Simulation summary

BaZn$_2$F$_6$ (space group P$\bar{3}$1m), (10$\bar{1}$0)-oriented surface, a half-occupied layer of BaF$_2$ termination above Zn, from the bulk band edges by HSE06 hybrid DFT => electron affinity 1.9 eV
Ag$_2$In$_2$Se$_3$S (space group C2), (20$\bar{1}$)-oriented surface, Ag termination above S, from the bulk band edges by r²SCAN+rVV10 => electron affinity 5.2 eV
Li$_2$AgSb (space group F$\bar{4}$3m), (110)-oriented surface, Li$_2$AgSb termination above Li$_2$AgSb, from the bulk band edges by HSE06 hybrid DFT => electron affinity 3.0 eV
Na$_4$UO$_5$ (space group I4/m), (001)-oriented surface, Na$_4$UO$_5$ termination above Na$_4$UO$_5$, from the bulk band edges by HSE06 hybrid DFT => electron affinity 1.0 eV
ReOF4 (space group C2/c), (100) surface, ending in half a plane of F over F, 2 F, Re, OF, Re and OF, from the bulk band edges by HSE06 hybrid DFT => electron affinity 5.5 eV
Sr$_4$SnSe$_5$ (space group I4), (100)-oriented surface, SrSe termination above SrSe, SrSe and SrSe, from the bulk band edges by r²SCAN+rVV10 => electron affinity 1.9 eV
CuBSeS (space group Cc), (221) surface, ending in CuS over CuB2SeS, from the bulk band edges by r2SCAN meta-GGA => electron affinity 3.5 eV
SbOF3 (space group P-1), (001) surface, ending in F over F and SbF, from the bulk band edges by r²SCAN+rVV10 => electron affinity 6.5 eV
cubic BaTiO$_3$, (100)-oriented surface, TiO$_2$ termination above BaO, from the bulk band edges by r2SCAN meta-GGA => electron affinity 4.9 eV; vs experimental value: BaTiO3 (phase not stated): electron affinity = 3.82 eV (conduction band minimum relative to vacuum)
MgHg$_4$Te$_5$ (space group I$\bar{4}$m2), (001)-oriented surface, a half-occupied layer of Hg termination above Te, Hg, Te, Hg, Te and Hg, from the bulk band edges by HSE06 hybrid DFT => electron affinity 4.7 eV
BaVO2(AsO4) (space group P21/c), (010) surface, ending in O over Ba, from the bulk band edges by r2SCAN meta-GGA => electron affinity 3.9 eV
AlVO4 (space group C2/m), (100) surface, ending in O over V, from the bulk band edges by HSE06 hybrid DFT => electron affinity 6.6 eV
MoSi$_2$O$_6$ (space group C2/c), (110)-oriented surface, O termination above MoO, from the bulk band edges by HSE06 hybrid DFT => electron affinity 3.9 eV
Bi2MgO6 (space group P42/mnm), (110) surface, ending in 3 O over Bi4Mg2O6, from the bulk band edges by HSE06 hybrid DFT => electron affinity 7.9 eV
ZnCr2SnO6 (space group R3), (01-15) surface, ending in O over Zn, from the bulk band edges by r²SCAN+U => electron affinity 3.4 eV
RuOF2 (space group Immm), (001) surface, ending in F over RuO, from the bulk band edges by r²SCAN+rVV10 => electron affinity 6.2 eV
ZrS$_2$ (space group R$\bar{3}$m), (0001)-oriented surface, S termination above Zr, S and S, from the bulk band edges by r²SCAN+rVV10 => electron affinity 5.5 eV
KTb2CuS4 (space group Cmcm), (001) surface, ending in S over Tb, from the bulk band edges by r2SCAN meta-GGA (remark: 4f levels left out) => electron affinity 4.0 eV
LaYO$_3$ (space group Imma), (010)-oriented surface, a half-occupied layer of LaO termination above O, from the bulk band edges by HSE06 hybrid DFT => electron affinity -1.1 eV
CsCu5Se3 (space group Pmma), (101) surface, ending in Cu over Se, from the bulk band edges by r2SCAN meta-GGA => electron affinity 3.4 eV
51R-SiC (space group R3m), (10$\bar{1}$1)-oriented surface, SiC termination above SiC, SiC, SiC and Si$_9$C$_9$, from the bulk band edges by HSE06 hybrid DFT => electron affinity 3.4 eV; vs experimental value: SiC (4H, P63mc): electron affinity = 3.8 eV (approximate value)
LaIrO$_3$ (space group Pnma), (100)-oriented surface, 2 O termination above La, from the bulk band edges by r2SCAN meta-GGA => electron affinity 2.8 eV
KCuO$_2$ (space group Cmcm), (100)-oriented surface, KCuO$_2$ termination above KCuO$_2$, from the bulk band edges by r2SCAN meta-GGA => electron affinity 3.2 eV
barite (BaSO$_4$), (100)-oriented surface, BaO termination above 3 O, from the bulk band edges by r2SCAN meta-GGA => electron affinity -1.2 eV